Simulation summary

the transition state of nitrogen in-diffusion at the Si–Ti-terminated TiSi(210) surface (axes b < c < a, the most weakly bound atom of an adsorbed layer of 10.3 N atoms/nm² (10 per cell), with the others left on the surface, between its most stable site on the surface and that up to 2.15 Å deep) was studied in rev-vdW-DF2 (remark: the layer reconstructs the surface, and other reconstructions may be lower), where its N vibrational frequency (lower of two transverse modes, frozen lattice) equals 524 cm⁻¹ and its higher of the two N vibrational frequencies perpendicular to the path (host atoms fixed) equals 667 cm⁻¹. an excess nitrogen atom in a-W2C (in one cell, at the most stable site, with nearby atoms W 2.02, W 2.05, W 2.07, W 2.13, W 2.55 Å away) was studied in r2SCAN (remark: a most stable site has a host atom moved to another place, and a lower one may have been missed; a learned potential made the glass), where its lowest of the three normal-mode frequencies of nitrogen in a rigid host equals 405 cm⁻¹, its partial-Hessian vibrational frequency (only the N atom displaced, middle of three modes) equals 498 cm⁻¹ and its nitrogen vibrational wavenumber in the fixed host (highest of three modes) equals 621 cm⁻¹. Within rev-vdW-DF2, atomic N on the Al-terminated Al3Ti(110) surface (the most weakly bound atom of an adsorbed layer of 10.0 N atoms/nm² (7 per cell), with the others left on the surface, most stable site) (remark: the layer reconstructs the surface, and other reconstructions may be lower; metastable, as a structure with a displaced host atom lies over 1 eV lower) is found to have a lowest of the three N normal-mode frequencies in a rigid host of 374 cm⁻¹, an intermediate frequency among the three frozen-host vibrational modes of the nitrogen atom of 556 cm⁻¹ and a ν_max(N) (highest of 3 modes, fixed host) of 789 cm⁻¹. Within r2SCAN, an excess nitrogen atom in a-Ti35Si22N43 (in one cell, at the highest saddle of the easiest endless path, with nearby atoms Si 1.81, Ti 1.93, Ti 1.95, Si 1.98 Å away) (remark: a learned potential made the glass; no mode is imaginary here, as the unstable one also moves the host) is found to have a lowest of the three normal-mode frequencies of nitrogen in a rigid host of 45 cm⁻¹, a partial-Hessian vibrational frequency (only the N atom displaced, middle of three modes) of 556 cm⁻¹ and a nitrogen vibrational wavenumber in the fixed host (highest of three modes) of 690 cm⁻¹. Within rev-vdW-DF2, interstitially dissolved N in the subsurface region of Ti5Si3(0001) terminated by Si and Ti (2.1 N atoms/nm², most stable site 2.15 to 4.3 Å deep) is found to have a lowest of the three N normal-mode frequencies in a rigid host of 466 cm⁻¹, an intermediate frequency among the three frozen-host vibrational modes of the nitrogen atom of 481 cm⁻¹ and a ν_max(N) (highest of 3 modes, fixed host) of 487 cm⁻¹. interstitial nitrogen just below the aluminum-terminated (110) surface of Al3Ta (the most weakly bound atom of an adsorbed layer of 4.3 N atoms/nm² (3 per cell), with the others left on the surface, most stable site 2.15 to 5 Å deep) was studied in rev-vdW-DF2, where its lowest of the three N normal-mode frequencies in a rigid host equals 427 cm⁻¹, its intermediate frequency among the three frozen-host vibrational modes of the nitrogen atom equals 442 cm⁻¹ and its ν_max(N) (highest of 3 modes, fixed host) equals 462 cm⁻¹.